First-principles data

Compound	System	Functional	Remark	Result
the reaction Ir(EtCp)(chd)* → Ir(cyclo[CH2CHCHCHCHCH])(EtCp)* + H* on Ir(111) precovered with 5.6 CO per nm²	1.61 nm² cell, chd: 1,3-cyclohexadiene	harmonic transition-state theory on rev-vdW-DF2	this method missed its lab check on clean surfaces' barriers; may be too fast, as any rise to the separated fragments isn't counted	log10 of the forward rate constant in s⁻¹ at 200 °C 7.7; log10 of the forward rate constant in s⁻¹ at 300 °C 8.6; log10 of the forward rate constant in s⁻¹ at 400 °C 9.2
dissociation of adsorbed H2 into 2 H adatoms on Mo(110) at an acetylacetonate coverage of 1.7 nm⁻²	1.75 nm² cell, acac: acetylacetonate	harmonic transition-state theory on r²SCAN+rVV10//rev-vdW-DF2	the same calculation in rev-vdW-DF2 missed its lab check on clean surfaces' barriers; the search may have missed a lower arrangement of the layer	log10 of the forward rate constant in s⁻¹ at 200 °C 12.6; log10 of the forward rate constant in s⁻¹ at 300 °C 12.7; log10 of the forward rate constant in s⁻¹ at 400 °C 12.8; log10 of the reverse rate constant in s⁻¹ at 300 °C, per site at unit coverages 1.8; log₁₀ of the reaction probability per gas-surface collision at 300 °C, without blocking by the layer 0.0
reaction acac* → CH3C(CH)O* + CH3CO* on Cu(111)	acac: acetylacetonate	harmonic transition-state theory on r²SCAN+rVV10//rev-vdW-DF2	the same calculation in rev-vdW-DF2 missed its lab check on barriers	log10 of the forward rate constant in s⁻¹ at 200 °C -0.6
bond-breaking step NH3* → NH2* + H* on oxygen-precovered rhodium (111), 11.9 O nm⁻²	1.01 nm² surface supercell	harmonic transition-state theory on RPBE//rev-vdW-DF2	-	log10 of the forward rate constant in s⁻¹ at 200 °C -8.0; log10 of the forward rate constant in s⁻¹ at 300 °C -4.3; log10 of the forward rate constant in s⁻¹ at 400 °C -1.6; log10 of the reverse rate constant in s⁻¹ at 300 °C, per site at unit coverages 9.0; log₁₀ of the reaction probability per gas-surface collision at 300 °C, without blocking by the layer -13.9
reaction Al(C2H5)* → Al* + C2H5* on Al-terminated Ni2Al3(10-11)	-	harmonic transition-state theory on optB88-vdW//rev-vdW-DF2	the same calculation in rev-vdW-DF2 missed its lab check on barriers; the barrier may be too low, as DFT didn't follow the whole path	log10 of the forward rate constant in s⁻¹ at 200 °C 5.0; log10 of the forward rate constant in s⁻¹ at 300 °C 6.3; log10 of the forward rate constant in s⁻¹ at 400 °C 7.3; log10 of the reverse rate constant in s⁻¹ at 300 °C, per site at unit coverages 3.9
step cyclo[CH(CH3)CH2N(CH3)2SiO]* → SiN(CH2CH(CH3)(O))(CH3)2* on the Ni(111) slab	-	harmonic transition-state theory on RPBE//rev-vdW-DF2	-	log10 of the forward rate constant in s⁻¹ at 200 °C -5.7; log10 of the forward rate constant in s⁻¹ at 300 °C -2.6; log10 of the forward rate constant in s⁻¹ at 400 °C -0.3; log10 kr (s⁻¹) for the reverse reaction at 300 °C 11.4
reaction MoH2Cp2* + H* → MoH2(Cp)* + CpH* on Si-terminated Mo5Si3(110)	-	harmonic transition-state theory on rev-vdW-DF2	this method missed its lab check on barriers; the path may rise further; only an estimate, as no saddle converged	log10 of the forward rate constant in s⁻¹ at 200 °C, per site at unit coverages -0.7; log10 of the forward rate constant in s⁻¹ at 300 °C, per site at unit coverages 1.9; log10 of the forward rate constant in s⁻¹ at 400 °C, per site at unit coverages 3.8; log10 of the reverse rate constant in s⁻¹ at 300 °C, per site at unit coverages -13.0
reaction N2H4* → 2 NH2* on Ru(10-15) precovered with 2.2 tmm per nm²	1.35 nm² cell, tmm: trimethylenemethane	harmonic transition-state theory on r²SCAN+rVV10//rev-vdW-DF2	the same calculation in rev-vdW-DF2 missed its lab check on clean surfaces' barriers; the layer rearranges into a lower form than its reference; the layer has a lower arrangement that the search missed; counts from the reactant's rearranged layer; the search may have missed a lower arrangement of the layer	log10 of the forward rate constant in s⁻¹ at 200 °C 8.0; log10 of the forward rate constant in s⁻¹ at 300 °C 8.9; log10 of the forward rate constant in s⁻¹ at 400 °C 9.6
the reaction SiBr3CH3* → SiBr3* + CH3* on Si-terminated TiSi(210) (axes b < c < a)	-	harmonic transition-state theory on r²SCAN+rVV10//rev-vdW-DF2	the same calculation in rev-vdW-DF2 missed its lab check on barriers; only an estimate, as no saddle converged	log10 of the forward rate constant in s⁻¹ at 200 °C 2.7; log10 of the forward rate constant in s⁻¹ at 300 °C 4.5; log10 of the forward rate constant in s⁻¹ at 400 °C 5.8; log10 of the reverse rate constant in s⁻¹ at 300 °C, per site at unit coverages -0.9; log10 of the reactive uptake coefficient per gas-surface collision at T = 300 °C -5.8
reaction Ni(dmap)2* → Ni(dmap)* + dmap* on Al/Ni-terminated NiAl(110) precovered with 11.0 H per nm²	1.64 nm² cell, dmap: 1-dimethylamino-2-propoxide	harmonic transition-state theory on rev-vdW-DF2	this method missed its lab check on clean surfaces' barriers; the barrier may be far too high, as the path may not begin at the reactant's lowest pose; the saddle has no imaginary mode on a rigid slab; the surface itself rearranges; a lower path may have been missed; DFT didn't follow the whole path; may be too fast, as any rise to the separated fragments isn't counted	log10 of the forward rate constant in s⁻¹ at 200 °C 5.8; log10 of the forward rate constant in s⁻¹ at 300 °C 7.0; log10 of the forward rate constant in s⁻¹ at 400 °C 7.8
the reaction CNH* → CN* + H* on Al/Cu-terminated η2-CuAl(001) (axes b < c < a)	-	harmonic transition-state theory on RPBE//rev-vdW-DF2	-	log10 of the forward rate constant in s⁻¹ at 200 °C 9.3; log10 of the forward rate constant in s⁻¹ at 300 °C 10.2; log10 of the forward rate constant in s⁻¹ at 400 °C 10.9; log10 of the reverse rate constant in s⁻¹ at 300 °C, per site at unit coverages 1.5
the reaction MoNBr3* → MoBr3* + N* on Mo/N-terminated β-Mo2N(001)	-	harmonic transition-state theory on optB88-vdW//rev-vdW-DF2	the same calculation in rev-vdW-DF2 missed its lab check on barriers; the barrier may be far too high, as the path may not begin at the reactant's lowest pose; a reactant or product has no intact minimum; further bonds break past the saddle	log10 of the forward rate constant in s⁻¹ at 200 °C -0.6; log10 of the forward rate constant in s⁻¹ at 300 °C 1.7; log10 of the forward rate constant in s⁻¹ at 400 °C 3.4
SiH3N(CH3)2* → N(CH3)2* + SiH3* on Si-terminated NiSi2(111) with 5.2 CH2CHCH2 nm⁻² preadsorbed	1.15 nm² surface supercell	harmonic transition-state theory on RPBE//rev-vdW-DF2	the surface itself rearranges; the layer has a lower arrangement that the search missed; the barrier may be too high, as the path starts above the reactants' lowest state; the search may have missed a lower arrangement of the layer; the path may rise further; only an estimate, as no saddle converged; may be too fast, as any rise to the separated fragments isn't counted; the reactant is unbound in this method, so this means little	log10 of the forward rate constant in s⁻¹ at 200 °C -27.8; log10 of the forward rate constant in s⁻¹ at 300 °C -21.2; log10 of the forward rate constant in s⁻¹ at 400 °C -16.5
surface reaction CH3C(CH2)(CH3)NH2_ads → CH3C(CH)(CH3)NH2_ads + H_ads on single-crystal Co(0001)	-	harmonic transition-state theory on r²SCAN+rVV10//rev-vdW-DF2	the same calculation in rev-vdW-DF2 missed its lab check on barriers	log10 of the forward rate constant in s⁻¹ at 200 °C 8.5; log10 of the forward rate constant in s⁻¹ at 300 °C 9.3; log10 of the forward rate constant in s⁻¹ at 400 °C 9.9; log10 of the reverse rate constant in s⁻¹ at 300 °C, per site at unit coverages 7.1
the reaction Si3H8* → SiH3SiH2* + SiH3* on Si-terminated PtSi(011) (axes b < a < c) precovered with 3.8 CH3 per nm²	1.58 nm² cell	harmonic transition-state theory on optB88-vdW//rev-vdW-DF2	the same calculation in rev-vdW-DF2 missed its lab check on clean surfaces' barriers	log10 of the forward rate constant in s⁻¹ at 200 °C 4.7; log10 of the forward rate constant in s⁻¹ at 300 °C 5.9; log10 of the forward rate constant in s⁻¹ at 400 °C 6.7; log10 of the reverse rate constant in s⁻¹ at 300 °C, per site at unit coverages -5.8; log₁₀ of the reaction probability per gas-surface collision at 300 °C, without blocking by the layer -4.9
surface scission of the Al–N(CH3)2 bond, Al(N(CH3)2)* → Al* + N(CH3)2*, on RuAl(110) with mixed Al/Ru termination	-	harmonic transition-state theory on rev-vdW-DF2	this method missed its lab check on barriers	log10 of the forward rate constant in s⁻¹ at 200 °C 3.4; log10 of the forward rate constant in s⁻¹ at 300 °C 4.8; log10 of the forward rate constant in s⁻¹ at 400 °C 5.7; log10 of the reverse rate constant in s⁻¹ at 300 °C, per site at unit coverages 9.0